Computed values

Within optB88-vdW, BiSbSi2Se6 (space group R3) is found to have a theoretical density of 5.21 g/cm³.
Ca5Cu2S4 (space group R-3m) was studied in DFT-r2SCAN, where its theoretical density equals 3.09 g/cm³, its energy relative to competing phases equals 51 meV/atom, its atomization energy per atom equals 4.50 eV/atom and its density of states at the Fermi level equals 0.20 per eV per atom.
Within DFT-r2SCAN, LuHfNi4 (space group F-43m) is found to have a theoretical density of 11.74 g/cm³, an energy relative to competing phases of 44 meV/atom, an atomization energy per atom of 5.32 eV/atom and a density of states at the Fermi level of 0.63 per eV per atom.
KNaNi2F6 (space group Pmn21) was studied in DFT-r2SCAN, where its theoretical density equals 4.00 g/cm³, its energy relative to competing phases equals 24 meV/atom and its atomization energy per atom equals 4.24 eV/atom.
Within r2SCAN+U, Ti3O5 (space group C2/m) is found to have a theoretical density of 4.15 g/cm³. As measured, it has a density of 4.24 g/cm³ (298 K).
KMnF4 (space group C2/c) was studied in DFT-r2SCAN, where its theoretical density equals 3.18 g/cm³, its energy relative to competing phases equals 25 meV/atom and its atomization energy per atom equals 4.25 eV/atom.
Within r2SCAN+U, LiMn2O2(AsO4) (space group P-1) is found to have a theoretical density of 4.42 g/cm³ and an energy relative to competing phases of 23 meV/atom.
Sc5GeSi2 (space group Cmcm) was studied in DFT-r2SCAN, where its theoretical density equals 3.71 g/cm³, its energy relative to competing phases equals 0 meV/atom, its atomization energy per atom equals 5.02 eV/atom and its density of states at the Fermi level equals 0.57 per eV per atom.